the gas-phase abstraction Ru(MeCp)2 + NH2 → Ru(cyclo[C(CH2)CHCHCHCH])(MeCp) + NH3 / transition-state theory with Eckart tunneling on ωB97M-V//ωB97X-D3(BJ) (remark: not checked against measurements) / decadic logarithm of the reaction rate constant in cm³ per molecule per second at 100 °C in the high-pressure limit: -16.6 / decadic logarithm of the reaction rate constant in cm³ per molecule per second at 200 °C in the high-pressure limit: -16.0 / decadic logarithm of the reaction rate constant in cm³ per molecule per second at 300 °C in the high-pressure limit: -15.5 / decadic logarithm of the reaction rate constant in cm³ per molecule per second at 400 °C in the high-pressure limit: -15.2
Au in Fm-3m, Ti migration by the vacancy mechanism, on Au's site, paired with a vacancy of Au / PBEsol on r²SCAN geometries (remark: the same calculation in r2SCAN missed its lab check on differences between solutes; sensitive to the numerical settings; a moment differs between the k-meshes) / Q with thermal equilibrium vacancies: 1.93 eV / diffusion activation energy at constant vacancy concentration: 1.27 eV
amorphous Ga-Zn-O with Ga:Zn = 5:1, O atom (bonded to 2 Ga and 1 Zn; 2.90 Å from the defect) at interstitial H (charge +1; as a hydroxyl; nearest metals Ga at 2.4 Å, Zn at 2.5 Å, Ga at 3.0 Å, Ga at 3.1 Å and Ga at 3.2 Å) / r2SCAN (remark: not checked against measurements; a learned potential made the glass; without the cell's charged background, about 0.2 eV higher per unit of positive charge; with the core hole its sign may differ) / initial-state contribution to the O 1s binding energy shift from the average over O atoms in the defect-free film: -0.25 eV / initial-state O 1s core-level shift (CLS) from the same atom's binding energy in the pristine structure: 0.16 eV
otherwise H-covered cubic SiC(001)-2×1 (3C polytype), reaction SiH2(g) + CH3* → CH2(SiH3)* (insertion in a surface bond) at a surface Si atom, H on an adjacent Si, 1.52 nm² surface cell / rev-vdW-DF2//r²SCAN+rVV10 (remark: not checked against measurements; a structure isn't fully relaxed) / TS energy vs. separated reactants: 0.25 eV
reaction IrCp(CO)2* → Ir(CO)2* + (Cp)* on Ir(111) precovered with 5.6 CO per nm², supercell area of 1.61 nm² / harmonic transition-state theory on optB88-vdW//rev-vdW-DF2 (remark: the same calculation in rev-vdW-DF2 missed its lab check on clean surfaces' barriers; an adsorbate's ring lies on the surface, and has nearly left its metal; may be too fast, as any rise to the separated fragments isn't counted) / base-10 logarithm of the forward reaction rate constant in s⁻¹ at 200 °C: 7.5 / base-10 logarithm of the forward reaction rate constant in s⁻¹ at 300 °C: 8.5 / base-10 logarithm of the forward reaction rate constant in s⁻¹ at 400 °C: 9.2
reaction AlH(CH3)2* → AlH(CH3)* + CH3* on the Al/Ni termination of NiAl(110) precovered by Cp at 3.7 per nm², supercell area of 1.64 nm² / rev-vdW-DF2 (remark: this method missed its lab check on clean surfaces' barriers; the barrier may be far too high, as the path may not begin at the reactant's lowest pose) / reverse activation energy relative to the separately adsorbed products: 0.24 eV
amorphous In-Zn-O with In:Zn = 1:5, Zn atom (bonded to 4 O; 3.52 Å from the defect) at interstitial H (charge -1; as H on metal; nearest metals In at 1.8 Å, Zn at 2.7 Å, In at 2.8 Å, Zn at 2.9 Å and Zn at 2.9 Å) / r2SCAN (remark: not checked against measurements; a learned potential made the glass; usually not the lowest form at this charge; includes a lasting rearrangement of the glass; without the cell's charged background, about 0.2 eV higher per unit of positive charge; with the core hole its sign may differ) / initial-state contribution to the Zn 1s binding energy shift from the average over Zn atoms in the defect-free film: -0.08 eV / initial-state Zn 1s core-level shift (CLS) from the same atom's binding energy in the pristine structure: -0.04 eV
Σ13 (431)[-111] symmetric tilt grain boundary in bcc Mo, elongated perpendicular to the interface at 0 K, in-plane lattice constrained, 40-site bicrystal, least width 2.7 Å, interfaces separated by 13 Å, 450 eV cutoff / r2SCAN / mean lateral stress at the highest normal stress, tension positive: 17.5 GPa / tangential stress on the boundary plane at the peak normal stress: 0.0 GPa